Calculated properties

Th2Sn3Bi3 (R-3m, rhombohedral) (uniaxially strained by +3% along [0001]) was studied in r²SCAN, where its uniaxial stress σ (positive in tension) equals 1.820 GPa.
Ba3SrO2I4 (Cm, monoclinic) (-3.6% [010] uniaxial strain, lateral dimensions fixed) was studied in PBE, where its uniaxial stress σ (positive in tension) equals -2.158 GPa.
CuZr (Pm-3m) (-0.8% uniaxial strain along [110]) was studied in PBEsol (remark: doubtful), where its uniaxial stress σ (positive in tension) equals -0.613 GPa.
Within PBEsol, CoNi6Cu (P4/mmm, tetragonal) (+1.6% [001] uniaxial strain, lateral dimensions fixed) (remark: doubtful) is found to have a uniaxial stress σ (positive in tension) of 4.767 GPa.
Within LDA, CuAu-ordered GaAlN2 (uniaxially strained by -3% along [001]) (remark: doubtful) is found to have a uniaxial stress σ (positive in tension) of -4.859 GPa.
beta-quartz SiO2 (uniaxially strained by +3% along [1-100]) was studied in r²SCAN, where its uniaxial stress σ (positive in tension) equals 4.187 GPa.
Hg11Ga4P4Cl16 (C2/m, monoclinic) (+2% [001] uniaxial strain, lateral dimensions fixed) was studied in LDA, where its uniaxial stress σ (positive in tension) equals 1.138 GPa.
Sr2FeCuO6 (Fm-3m, cubic) (+2.4% [111] uniaxial strain, lateral dimensions fixed) was studied in PBEsol (remark: doubtful), where its uniaxial stress σ (positive in tension) equals 5.822 GPa.